DFT results

We ran transition-state theory on optB88-vdW//r2SCAN+rVV10 (no better than guessing on published processes) on the initial uptake of bis(tert-butylimido)bis(dimethylamido)molybdenum after the inhibitor acetic acid (100 Pa; a full layer wherever it stays) on bare Mo(110) vs. amorphous Si3N4 (4.3 nm⁻² NH2, 4.3 nm⁻² NH) (precursor partial pressure 10 Pa) (remark: r2SCAN+rVV10 missed its lab check on sticking probabilities; first steps on ideal surfaces, not a film's selectivity; one patch of a glass that a learned potential made; the slab has a lower form; this approach missed its lab check on selectivity; uptake on Si3N4 is rough) and found that its log10 of the uptake rate on Mo(110) over that on Si3N4 (150 °C) is 5.6.